Computed values

r2SCAN shifted to the HSE06 gap gives Rb₂K₂PdO₄ (C2/m) a RI at 589 nm (vibration direction 31° from a) of 1.48, a refractive index at 589 nm for light polarized at 42° to b of 2.58 and a refractive index at 589 nm for light polarized at 49° to b of 3.33. r2SCAN+rVV10 shifted to the HSE06 gap gives NpGeBr₆ (C2/m) a n (E ∥ b, λ = 589 nm) of 2.19, a refractive index (589 nm, 48° from c) of 2.40 and a RI at 589 nm (vibration direction 31° from a) of 2.95.